Simulation summary

Task: estimate the PBEsol + Boltzmann transport result for Mo-terminated A15 Mo3Si(110) with a flat, clean surface (cut with its top layer 0.86 Å above the next (Mo) layer, termination variant 1, primitive surface cell) (remark: the same calculation in r2SCAN missed its lab check on pure metals).
Answer: complement of the specularity parameter, 1 - p (0 for specular scattering) 0.346, ⟨Δρ·d⟩ per surface, average over current directions, thick film 5.98 μΩ cm nm, dρ/d(1/t) per surface in the thick-film limit, J ∥ [001] 2.57 μΩ cm nm, dρ/d(1/t) per surface in the thick-film limit, J ∥ [1-10] 9.29 μΩ cm nm, diffuse scattering fraction 1 - p before relaxation (0 for specular scattering) 0.398 and thickness-normalized surface resistivity contribution, Δρ·t per surface, thick film, hypothetical perfectly diffuse surface 17.30 μΩ cm nm